Calculated properties

Au2S4SiZn (No. 31), -2.4% isotropic strain within the (001) plane
functional: r2SCAN+rVV10
mean atomic volume: 19.9 A^3/atom

Ba2CaSb2 (P-3m1)
functional: PBEsol
remark: without LO-TO splitting
ω_max(Γ): 130 cm⁻¹

La2NiP2 (No. 139), -1.5% isotropic strain within the (100) plane
functional: HSE06
mean atomic volume: 24.3 A^3/atom

BaMgCd (P-6m2)
functional: PBEsol
elastic stiffness c13: 16.26 GPa
elastic stiffness c33: 16.94 GPa
elastic stiffness c44: 11.54 GPa
Drude plasma energy ħω_p averaged over directions: 3.819 eV
in-plane Drude plasma frequency: 4.168 eV
Drude plasma frequency for light polarized along c: 3.000 eV

Pd3PtSi4Zn2 (No. 5)
functional: r2SCAN+SOC
computed energy gap: 0.00 eV

GaLa2Rh (No. 123)
functional: PET-OMat-S (machine-learned potential)
elastic stiffness c11: 93.25 GPa
elastic stiffness c12: 56.85 GPa
elastic stiffness c13: 47.90 GPa
elastic stiffness c33: 62.53 GPa
elastic stiffness c44: -5.09 GPa

Zn4TaPN6 (Cm)
functional: PBEsol
transverse sound velocity v_t of the polycrystalline aggregate: 3.273 km s⁻¹
Debye characteristic temperature from elastic data: 484.6 K

Hf3TiIn (Imm2), +3% uniaxial strain along [100], other dimensions held
functional: LDA
computed energy gap: 0.00 eV

RhCo7 (Fm-3m), on the lattice of RhCu7
functional: PBEsol
remark: without LO-TO splitting
ω_max(Γ): 219 cm⁻¹

rubidium silanide (No. 11)
functional: HISS
Debye characteristic temperature from elastic data: 225.2 K

HLuOSe (No. 11)
functional: PBEsol
ΔE_f: -1.96 eV per atom

ordered Mg0.25Hg0.75S (No. 12)
functional: HSE06
average of the 6 shortest interatomic distances from the Hg site: 2.882 angstrom

half-Heusler ScPdBi (F-43m)
functional: r2SCAN
G_H: 40.93 GPa
aggregate Young's modulus Y (VRH): 107.6 GPa
elastic stiffness c11: 140.5 GPa
elastic stiffness c12: 74.47 GPa
elastic stiffness c44: 47.27 GPa
Poisson's ratio (Voigt–Reuss–Hill average): 0.314

D022 VPt3 (I4/mmm), +1.5% uniaxial strain along [110]
functional: optB88-vdW
density of states N(E) averaged over approximately E_F ± 0.2 eV: 0.957 states/eV per atom
average Fermi velocity: 2.988 10⁵ m/s
near-E_F spin polarization: 31.44 %
largest single-site spin moment (m_max): 0.641 μ_B
experiment: unstrained VPt3 (phase not stated): ordered moment = 1 μB (for V, 1.7 K, atomically ordered)

Al4Ge3InLa2 (No. 38)
functional: r2SCAN
mean atomic volume: 21.5 A^3/atom

Sr2HfS4 (Pbam), +1% uniaxial strain along [010]
functional: GW (G0W0@HSE06)
computed energy gap: 2.98 eV

Pd2Ti (No. 71)
functional: PET-OMAD-S (machine-learned potential)
remark: doubtful: it relaxed to a cell whose proportions differ from the given one's by over 8%
ΔE_f: -0.66 eV per atom

AuCuSn (No. 139), +1% isotropic strain within the (001) plane
functional: HSE06
remark: without LO-TO splitting
ω_max(Γ): 171 cm⁻¹

2H-AlAuO2 (No. 194)
functional: HSE06
computed energy gap: 1.85 eV

Ga3In2N7Sc2 (No. 160)
functional: HSE06
computed energy gap: 1.93 eV

Cd2Mg2NaP3 (No. 166)
functional: PBEsol
mean atomic volume: 21.7 A^3/atom

CaCu4Pt (No. 187)
functional: SCAN
mean atomic volume: 15.1 A^3/atom

BaCdInPt2 (No. 22)
functional: HSE06
mean atomic volume: 24.2 A^3/atom

AsS2Sb2 (No. 12)
functional: optB88-vdW
computed minimum direct band gap: 0.387 eV